First-principles data

When LaBiOSe2 (R-3m) is calculated with HSE06+D3, the E_f is -1.85 eV per atom.
When Ba2Ga3GeH3 (P3m1) is calculated with r2SCAN, the mass density is 5.34 g/cm^3, the formation energy with respect to competing phases is 9 meV atom⁻¹ and the DOS(EF) is 0.02 per eV per atom.
We ran r²SCAN+rVV10 on AgCrSe2 (R-3m) and found that its rigidity modulus is 23 GPa and its E-modulus is 63 GPa.
When Ba2Sb (I4/mmm) is calculated with PBE, the atomic volume is 49.8 Å³ per atom.